Calculated properties

Q: What does HSE06 give for the (001) surface of low-temperature orthorhombic NaCN in Pmmn (19.4 Å film)?
A: The conduction band minimum below the vacuum level is 2.08 eV.

Task: estimate the r2SCAN result for a sheet of V2CdBr6.
Answer: conduction band minimum below the vacuum level 3.21 eV

Q: What does r2SCAN give for the (001) facet of AgBS<sub>2</sub> in #15 (11.6 Å thin film)?
A: The conduction band minimum below the vacuum level is 3.96 eV.

Q: What does PBEsol give for the (010) facet of GaAlBAs<sub>3</sub> in #8 (3.8 Å thin film)?
A: The conduction band minimum below the vacuum level is 3.77 eV.

Task: estimate the SCAN result for a sheet of Ge<sub>2</sub>SSe in #26 (2L) (remark: doubtful).
Answer: conduction band minimum below the vacuum level 3.59 eV

Task: estimate the HSE06 result for a sheet of Mg2Al2S2Se3.
Answer: conduction band minimum below the vacuum level 2.83 eV

Q: What does HSE12+SOC give for a sheet of Pb<sub>4</sub>O<sub>2</sub>SBr<sub>2</sub> in #12 (2L)?
A: The conduction band minimum below the vacuum level is 3.56 eV.

Task: estimate the BEEF-vdW result for the (100) facet of cobalt phosphoselenide in #14 (16.6 Å thin film).
Answer: conduction band minimum below the vacuum level 4.92 eV

Q: What does r2SCAN+D3(BJ) give for the (11-20) facet of Mg<sub>2</sub>Cd<sub>3</sub>S<sub>3</sub>Te<sub>2</sub> in #160 (8.5 Å thin film)?
A: The conduction band minimum below the vacuum level is 3.72 eV.

Task: estimate the r2SCAN result for the (010) surface of Sr2HfTe4 in Pbam (13.1 Å film).
Answer: conduction band minimum below the vacuum level 3.61 eV

Q: What does PBEsol+D3 give for the (11-20) surface of CdAlAsSe in R3m (4.1 Å film)?
A: The conduction band minimum below the vacuum level is 3.30 eV.

Task: estimate the PBEsol result for the (100) surface of HfSnGe2O8 in Cmmm (9.7 Å film).
Answer: conduction band minimum below the vacuum level 6.92 eV